DFT results

- CaAgSn2 (P4/mmm): r²SCAN bare plasma frequency ω_pl 7.00 eV, √⟨v_F²⟩ 11.1 ×10⁵ m/s, resistivity–mean free path product (ρλ) 11.6 ×10⁻¹⁶ Ω m², ω_p,min 5.93 eV, largest principal plasma frequency 7.48 eV, resistivity–mean free path product along the best axis 10.7 ×10⁻¹⁶ Ω m²
- Ba2Ga4In3Zn (P-4m2): r²SCAN bare plasma frequency ω_pl 4.00 eV, √⟨v_F²⟩ 7.18 ×10⁵ m/s, resistivity–mean free path product (ρλ) 23.5 ×10⁻¹⁶ Ω m², ω_p,min 2.95 eV, largest principal plasma frequency 4.43 eV, resistivity–mean free path product along the best axis 19.6 ×10⁻¹⁶ Ω m²
- Pt3Rh2Ta3 (Immm): r²SCAN bare plasma frequency ω_pl 4.51 eV, √⟨v_F²⟩ 4.56 ×10⁵ m/s, resistivity–mean free path product (ρλ) 12.3 ×10⁻¹⁶ Ω m², ω_p,min 3.11 eV, largest principal plasma frequency 5.29 eV, resistivity–mean free path product along the best axis 9.91 ×10⁻¹⁶ Ω m²
- Ge2IrLa (Immm): r²SCAN bare plasma frequency ω_pl 2.85 eV, √⟨v_F²⟩ 3.80 ×10⁵ m/s, resistivity–mean free path product (ρλ) 25.7 ×10⁻¹⁶ Ω m², ω_p,min 1.97 eV, largest principal plasma frequency 4.02 eV, resistivity–mean free path product along the best axis 13.7 ×10⁻¹⁶ Ω m²